At the DFT-r2SCAN level, Sn$_{3}$Zn$_{3}$Se$_{4}$Te$_{2}$ (space group C2/m, No. 12) shows a DOS near E$_{F}$ (about ±0.4 eV) of 0.215 states/eV per atom.
At the WC level, CrGeAl$_{2}$ (space group I4/mmm, No. 139) shows a DOS near E$_{F}$ (about ±0.4 eV) of 0.565 states/eV per atom, a maximum spin magnetic moment on a single atom of 1.949 μB, a spin-orbit-induced magnetic anisotropy energy (positive for an easy axis) of 0.001 meV atom⁻¹, an E$_{MCA}$/V (easy axis positive) of 0.017 MJ/m³ and a μ$_{orb}$ of the most magnetic element of -0.024 μB.
According to DFT-PBEsol, Al$_{2}$Pt$_{2}$CoCrTi$_{2}$ (space group F222, No. 22) has a DOS near E$_{F}$ (about ±0.4 eV) of 0.613 states/eV per atom, a spin polarization around the Fermi energy of 0.59 %, a maximum spin magnetic moment on a single atom of 0.694 μB and an energy relative to the ordered P$\bar{4}$m2 structure of 46.77 meV atom⁻¹.
According to DFT-HSE06, Sc4Hf2TlIn (space group P4/mmm) (+0.75% biaxial strain in the (001) plane) has a DOS near E$_{F}$ (about ±0.4 eV) of 0.774 states/eV per atom, a strain energy E$_{s}$ of 0.545 meV atom⁻¹ and an average in-plane stress (σ$_{xx}$ + σ$_{yy}$)/2 (tensile > 0) of 0.500 GPa.
According to MVS, La2CuO4 (space group Cmce) has a DOS near E$_{F}$ (about ±0.4 eV) of 0.150 states/eV per atom.
According to DFT-r2SCAN, ordered Hf$_{3}$Zr$_{0.5}$Ti$_{0.5}$N (space group I4/mmm, No. 139) has a DOS near E$_{F}$ (about ±0.4 eV) of 0.854 states/eV per atom.
According to r2SCAN+D3(BJ), PtV2Se6 (space group C2/m) (no spin) has a DOS near E$_{F}$ (about ±0.4 eV) of 0.575 states/eV per atom and a ΔE with respect to the FM-initialized state of 208.3 meV per V atom.
At the DFT-PBEsol level, AlWO$_{4}$ (space group Pmmm, No. 47) shows a DOS near E$_{F}$ (about ±0.4 eV) of 0.203 states/eV per atom.
At the DFT-r2SCAN level, Al$_{4}$Co$_{4}$TaTi$_{3}$ (space group Pmm2, No. 25) (+1% biaxial strain in the (001) plane, other dimensions held) shows a DOS near E$_{F}$ (about ±0.4 eV) of 0.949 states/eV per atom, a strain energy E$_{s}$ of 3.035 meV atom⁻¹ and an average in-plane stress (σ$_{xx}$ + σ$_{yy}$)/2 (tensile > 0) of 3.400 GPa.
At the MVS level, Fe$_{6}$MoTi$_{5}$ (space group Immm, No. 71) (+3.6% uniaxial strain along [100]) (remark: doubtful) shows a DOS near E$_{F}$ (about ±0.4 eV) of 0.781 states/eV per atom, a spin polarization around the Fermi energy of 10.57 % and a maximum spin magnetic moment on a single atom of 2.025 μB.
According to r2SCAN+rVV10, Sc3Hf2TaPt6 (space group Cmmm) has a DOS near E$_{F}$ (about ±0.4 eV) of 0.750 states/eV per atom.
At the SOGGA level, PtCo3Ga4 (space group R3) (spins ferromagnetic) shows a DOS near E$_{F}$ (about ±0.4 eV) of 0.812 states/eV per atom, a spin polarization around the Fermi energy of -31.91 % and a maximum spin magnetic moment on a single atom of 0.690 μB.